{"formula": "CdCuP", "sg": "P63/mmc", "xc": "PBEsol", "energy of formation [eV/atom]": 0.02}
{"formula": "BaIn4", "sg": "I4/mmm", "xc": "RPBE", "energy of formation [eV/atom]": -0.35}
{"formula": "A15 V3Pt", "sg": "Pm-3n", "xc": "LAK", "remark": "doubtful: it includes the strain energy of another functional's geometry", "energy of formation [eV/atom]": -0.49}
{"formula": "ordered Sr0.25Ca0.75S", "sg": "Pm-3m", "xc": "PET-MAD-S 1.6 (machine-learned potential)", "energy of formation [eV/atom]": -2.47}
{"formula": "NbMoHfC", "sg": "P-6m2", "xc": "SevenNet-0 (machine-learned potential)", "energy of formation [eV/atom]": -0.27}
{"formula": "Rb4Br3F", "sg": "Pm-3m", "xc": "PBE", "energy of formation [eV/atom]": -1.96}
{"formula": "O3-NaRhO2", "sg": "R-3m", "xc": "PBE", "energy of formation [eV/atom]": -1.08}
{"formula": "Au4BiPb", "sg": "F-43m", "xc": "SevenNet-0 (machine-learned potential)", "energy of formation [eV/atom]": -0.04}
{"formula": "anti-NiAs-type niobium(III) nitride", "experiment": "NbN (hexagonal): formation enthalpy -56.8 kcal/mol, or -1.23 eV/atom", "xc": "PET-OMAD-S (machine-learned potential)", "energy of formation [eV/atom]": -1.34}
{"formula": "HfTi2C3", "sg": "I4/mmm", "xc": "LDA", "energy of formation [eV/atom]": -0.90}
{"formula": "MoVC2", "sg": "P-3m1", "xc": "PBEsol", "energy of formation [eV/atom]": -0.14}
{"formula": "LaPb3", "sg": "Pm-3m", "experiment": "formation enthalpy -49.18 kcal/mol (AuCu3 type, 298 K, DTA)", "xc": "PBEsol", "energy of formation [eV/atom]": -0.50}
{"formula": "cubic Laves phase LaAl2", "sg": "Fd-3m", "experiment": "formation enthalpy -150.7 kJ/mol, or -0.5206 eV/atom", "xc": "optB88-vdW", "energy of formation [eV/atom]": -0.52}
{"formula": "WTiCSi", "sg": "Pmm2", "xc": "r2SCAN", "energy of formation [eV/atom]": -0.16}
{"formula": "ZrWC", "sg": "P3m1", "xc": "WC", "energy of formation [eV/atom]": -0.39}
{"formula": "zinc-blende beryllium monoxide", "experiment": "BeO (α, P63mc): formation enthalpy -145.4 kcal/mol (298 K)", "xc": "PBE+D3(BJ)", "energy of formation [eV/atom]": -2.79}